Calculated properties

an AuCoO2(11-20) slab (R-3m) (film thickness 12.9 Å) was studied in r2SCAN, where its magnetic moment per atom equals 0.2 μB per atom. Within HSE06, Ba2Ti2PN3 (Imma) (remark: doubtful: it includes the strain energy of another functional's geometry) is found to have a formation energy of -1.3 eV atom⁻¹. Within PET-OMat-S (machine-learned potential), the V_Al^0 defect in AlSi2O6 (C222) (36-atom cell, μi = μi(pure element)) is found to have a formation energy E_f of 13.3 eV. Within HISS, a TaMo(100) slab (C2/m) (film thickness 7.9 Å) is found to have an E_vac − EF of 3.8 eV. The (11-20) surface of Zr6AlN (R-3) (12.6 Å film) was studied in N12, where its electronic density of states near the Fermi level (within about 0.2 eV) equals 1.111 states/eV per atom. Ag2V2TiS6 (C2/m) was studied in PET-MAD-S 1.6 (machine-learned potential), where its Voigt–Reuss–Hill shear modulus equals 15.87 GPa, its Hill-averaged Young's modulus equals 43.89 GPa, its Poisson's ratio (Voigt–Reuss–Hill average) equals 0.383, its isotropic aggregate VP equals 4.421 km/s, its vt (polycrystal) equals 1.927 km/s and its Debye temperature from elastic constants equals 239.9 K. Within r²SCAN+SOC, the V_Ga^0 defect (4-fold site) in Sr2Au3Ga6 (P31m) (33-atom cell, μi = μi(pure element)) (remark: doubtful: it includes the strain energy of another functional's geometry) is found to have a formation energy E_f of 1.3 eV. C substituting for N (site 1 of 5) in Hf3TiN4 (C2/m) (1 in 24) was studied in r2SCAN, where its substitution energy E_sub equals 1.3 eV. The As_Ge defect (next to 2 Ge, 3 Si, 3 Ti and 2 Zr) in ZrTi3Ge3Si5 (P2) (1 of 9 replaced) was studied in r2SCAN, where its substitution energy E_sub equals -0.5 eV. a NiCo2Ge2(11-20) slab (P-6m2) (film thickness 3.9 Å) was studied in PBEsol (remark: not the ground state), where its surface formation energy equals 1.5 J/m². Within HISS, a 2D sheet of SbS2 (C2/m) (1 ML) is found to have a calculated min. direct gap of 3.238 eV. Within r2SCAN, TaMoCo5Al (Amm2) is found to have an electronic density of states near the Fermi level (within about 0.4 eV) of 0.801 states/eV per atom. LaPdNiGe2 (P4/nmm) was studied in r2SCAN, where its a-axis lattice constant equals 4.269 Å, its unit-cell edge length c equals 9.906 Å, its density equals 8.264 g/cc, its ⟨dNN⟩ equals 2.593 Å and its shortest interatomic contact equals 2.391 Å. Within rev-vdW-DF2, a 2D sheet of ZrTi2Sn2Se10 (C2/m) (2 ML) is found to have an E_vac − E_CBM of 5.7 eV. Within HSE06, a neutral Cl vacancy (next to 6 Cs) in Cs3MnCl5 (I4/mcm) (36-atom cell) is found to have a calculated widest band gap in the vicinity of the Fermi level of 5.027 eV, a calculated electronic gap between occupied and empty levels of 0.103 eV, a net spin magnetic moment per cell of 19 μ_B and a maximum local spin moment of 4.448 μ_B. The Pt_i^0 defect in Ca4Pt3 (R-3m) (28-atom simulation cell) was studied in r2SCAN, where its largest atomic shift in the host crystal equals 0.025 Å.